Simulation summary

1. am-InGaZnO4, Zn atom (with a share of the trapped electrons; neighbours O at 1.97, 2.02 and 2.07 Å; nearest metal Zn at 2.38 Å; 2.65 Å from the defect) at interstitial H (charge -1; as a hydroxyl; nearest metals Zn at 2.5 Å, Ga at 2.7 Å, Zn at 2.7 Å, In at 2.8 Å and Zn at 2.8 Å): r2SCAN (remark: not checked against measurements; a learned potential made the glass; metals trap two of the electrons, and in HSE06 such forms are almost never as stable as charge +1; includes a lasting rearrangement of the glass; without the cell's charged background, about 0.2 eV higher per unit of positive charge; with the core hole its sign may differ) Zn 1s XPS binding energy shift (initial-state approximation) referenced to the mean of all Zn sites in the defect-free film 0.81 eV, Zn 1s binding energy shift in the initial-state approximation, relative to the same atom without the defect 0.78 eV